DFT results

| compound | system | theory | remark | result |
|---|---|---|---|---|
| amorphous SiO2 surface bearing 4.1 OH groups per nm² | reaction Mo(CO)6 → Mo(CO)5* + CO, 1.45 nm² supercell | optB88-vdW//r2SCAN+rVV10 | r2SCAN+rVV10 missed its lab check on barriers; one patch of a glass that a learned potential made; the slab has a lower form | Ea from the adsorbed state 1.09 eV; apparent barrier (transition state vs. separated reactants) 0.14 eV |
| H-covered Si(001)-2×1 | reaction SiH3(g) + H* → SiH4(g) (abstraction by a radical) at a surface Si atom, 2.36 nm² surface cell | ωB97M-V//r2SCAN+rVV10 | r2SCAN+rVV10 missed its lab check on barriers; a barrierless path may exist | activation barrier from the adsorbed state 0.20 eV; apparent activation energy (TS relative to the separated reactants) -0.07 eV; reverse barrier from the adsorbed products 0.71 eV; overall energy barrier including desorption (largest rise from any state to a later one) 0.30 eV |